Calculated properties

Compound & Symmetry & Case & Functional & Result \\
\hline
LaMoO$_{4}$ & I4$_{1}$/amd, tetragonal & keeping the GdMoO$_{4}$ lattice & hybrid DFT (HSE06) & magnetic moment 0.17 μB/atom \\
NiAs-type MgTe & P6$_{3}$/mmc, hexagonal & -1% uniaxial strain parallel to [11$\bar{2}$0] & DFT-PBEsol & E(ε) − E(0) 0.518 meV atom⁻¹; uniaxial stress (tension positive) -0.640 GPa; directionally averaged hole effective mass (harmonic mean) 0.302 m0 \\
La3Au3Bi2AsH3 & R3 & - & HSEsol & computed E$_{gap}$ 0.78 eV \\
BaAu$_{2}$P$_{2}$ & I4/mmm, tetragonal & - & SOGGA & electronic density of states near the Fermi level (within about 0.2 eV) 0.236 states/eV per atom \\